Computed values

GGA-PBEsol predicts that ScHgOSe [C2/m, #12] (remark: without LO-TO splitting) has a highest-frequency Γ mode without LO–TO splitting of 580 cm^-1.

r2SCAN meta-GGA predicts that Hg3Pt2Sr [P6/mmm, #191] (with the lattice vectors of SrPt2Zn3) (remark: without LO-TO splitting) has a highest-frequency Γ mode without LO–TO splitting of 271 cm^-1.

MACE-MPA-0 (machine-learned potential) predicts that NiHf4Si [I422, #97] (remark: without LO-TO splitting) has a highest-frequency Γ mode without LO–TO splitting of 264 cm^-1.

GGA-PBEsol predicts that CoNb4 [I4/m, #87] (with the lattice vectors of Nb4Rh) (remark: without LO-TO splitting) has a highest-frequency Γ mode without LO–TO splitting of 242 cm^-1.

r2SCAN meta-GGA gives Zn2Ag [P-3m1, #164] (remark: without LO-TO splitting) a highest-frequency Γ mode without LO–TO splitting of 185 cm^-1.

r2SCAN+D3(BJ) gives W2MoN6 [C222, #21] (under 1 GPa) (remark: without LO-TO splitting) a highest-frequency Γ mode without LO–TO splitting of 1208 cm^-1.

r2SCAN meta-GGA gives Hf2ZrTi3N6 [C2/m] (at 9 GPa) (remark: without LO-TO splitting) a highest-frequency Γ mode without LO–TO splitting of 577 cm^-1.

PET-OMAD-S (machine-learned potential) gives SnCa2SiAs4 [I-4, #82] (remark: without LO-TO splitting) a highest-frequency Γ mode without LO–TO splitting of 407 cm^-1.

PET-OMAD-S (machine-learned potential) gives Cu3BiS4 [P-43m] (remark: without LO-TO splitting) a highest-frequency Γ mode without LO–TO splitting of 289 cm^-1.

r2SCAN meta-GGA predicts that PbZnSr2Te4 [P2/m, #10] (remark: without LO-TO splitting) has a highest-frequency Γ mode without LO–TO splitting of 146 cm^-1.

r2SCAN meta-GGA predicts that AlGa3P2N2 [Amm2, #38] (remark: without LO-TO splitting) has a highest-frequency Γ mode without LO–TO splitting of 558 cm^-1.

PET-MAD-S 1.6 (machine-learned potential) predicts that NaInSiF6 [P312] (remark: without LO-TO splitting) has a highest-frequency Γ mode without LO–TO splitting of 689 cm^-1.